DFT results

formula, space group, system, method, result
Ba2CdTe3, "Pnma, No. 62", "neutral missing Te atom (site 3 of 3), 48-atom supercell, elemental reference states", DFT-r2SCAN, energy of formation 2.50 eV
(010) Ba2PtSi surface, "Amm2, No. 38", 7.5 Å thick film, SG4, DOS near EF (about ±0.2 eV) 0.954 states/eV per atom
Ba2AlTaO6, R-3m, "Cd substituting for Al (site 1 of 2), 1 in 4", HISS, net μ_spin per cell 1 μ_B
(11-20) ordered Mg0.4Zn0.6S0.8Te0.2 surface, "R3m, No. 160", 3.9 Å thick film, DFT-r2SCAN, VBM depth below vacuum 6.20 eV